According to HSE06, Ge2C (space group I-4m2, No. 119) (remark: doubtful: the average over energy may be far from the value at the Fermi level itself, and can even change the other way) has a DOS within ~0.4 eV of EF of 0.016 states/eV per atom.
At the r2SCAN level, a neutral Ni vacancy (V_Ni) (site 3 of 3) in PdNi3Se6 (space group R3, No. 146) (30-site supercell) shows a DOS within ~0.4 eV of EF of 0.556 states/eV per atom.
According to PBEsol, Y4Si5Ge (space group C2/m) has a DOS within ~0.4 eV of EF of 0.314 states/eV per atom and a formation energy referenced to the Immm phases of Y2Ge3 and Y2Si3 of 4.890 meV per atom.
At the r2SCAN level, TaNb6Ru7 (space group C2/m) shows a DOS within ~0.4 eV of EF of 0.471 states/eV per atom.
According to r2SCAN, a neutral Ag vacancy (V_Ag) (site 3 of 7) in Ag14GaGe (space group Amm2, No. 38) (32-site supercell) has a DOS within ~0.4 eV of EF of 0.284 states/eV per atom.
According to r2SCAN, a neutral C vacancy (V_C) in Zr2C (dizirconium carbide) (space group P-3m1, No. 164) (27-site supercell) has a DOS within ~0.4 eV of EF of 0.794 states/eV per atom.
At the HSEsol level, Ca-site Zr (Zr_Ca) in BaSrCa2Pt (space group P2/m, No. 10) (1 out of 12) shows a DOS within ~0.4 eV of EF of 0.707 states/eV per atom.
According to PBEsol, Sr-site Eu (Eu_Sr) in Sr2Mg5In3 (space group C222, No. 21) (1 out of 6) has a DOS within ~0.4 eV of EF of 0.655 states/eV per atom, an electron spin polarization in an energy window around EF of 29.60 %, a cell spin magnetic moment of 7.031 μ_B and a highest spin moment of any atom of 6.903 μ_B.
According to r2SCAN, Mg-site Ag (Ag_Mg) (next to 2 Al, 2 In and 8 Mg) in Mg6InAl (space group P4/mmm, No. 123) (4.17% Ag substitution) has a DOS within ~0.4 eV of EF of 0.382 states/eV per atom.
At the PBEsol level, FePd5Sb (space group P4/mmm, No. 123) shows a DOS within ~0.4 eV of EF of 0.534 states/eV per atom and a highest spin moment of any atom of 3.425 μ_B.
At the SG4 level, Li substituting for Zn in Ni2ZnAl2 (space group P4/mbm) (12.5% Li) shows a DOS within ~0.4 eV of EF of 0.283 states/eV per atom.
At the r2SCAN level, Fr2CuF5 (space group P4/mmm, No. 123) shows a DOS within ~0.4 eV of EF of 0.247 states/eV per atom and an electron spin polarization in an energy window around EF of 46.35 %.
At the r²SCAN+SOC level, Al-site Pt (Pt_Al) (site 3 of 3) in WAl5 (space group P6322, No. 182) (1 out of 30) shows a DOS within ~0.4 eV of EF of 0.228 states/eV per atom.
At the PBEsol level, a neutral Si vacancy (V_Si) (site 1 of 6) in SnSi3C (space group R3m, No. 160) (40-site supercell) shows a DOS within ~0.4 eV of EF of 0.194 states/eV per atom.
According to HSE06, neutral antisite Re on the Si sublattice (Re_Si) (6-fold site) in TaReSi (space group P31m, No. 157) (27-site supercell) has a DOS within ~0.4 eV of EF of 0.413 states/eV per atom.
At the LDA level, Ir substituting for Co (site 1 of 2) in LaYCo2 (space group C2) (1 in 14) shows a DOS within ~0.4 eV of EF of 1.228 states/eV per atom.